DFT results

Task: estimate the transition-state theory on optB88-vdW//r2SCAN+rVV10 result for the reaction O-H* + MoCl5 → O-MoCl4* + HCl at a full inhibitor layer of butanoic acid (bound by nPrCOOH + OH* → C4H7O2* + H2O; 3.4 per nm²) on amorphous SiO2 with 4.1×10¹⁴ OH/cm² (1.45 nm² cell, gas at 10 Pa) (remark: not checked against measurements; an unconfirmed saddle; one patch of a glass that a learned potential made; the slab has a lower form; with estimated vibrations).
Answer: log10 of the rate constant of the reaction from the adsorbed state in s⁻¹ (400 °C) -7.6